Computed values

La16Pd15ZnSb32 (lanthanum palladium zinc antimonide) in I-42m, (101) slab by r2SCAN+rVV10 → surface energy per unit area 1.01 J/m2
Th-Co-Al compound ThCo2Al5 in Immm, (001) slab, spin-restricted by r2SCAN → surface energy per unit area 1.77 J/m2
BaCu2GeS4 in P3_121, (10-14) slab by r2SCAN+rVV10 → surface energy per unit area 0.71 J/m2
ZrTaSi (zirconium tantalum silicide) in Pnma, (112) slab by r2SCAN → surface energy per unit area 2.45 J/m2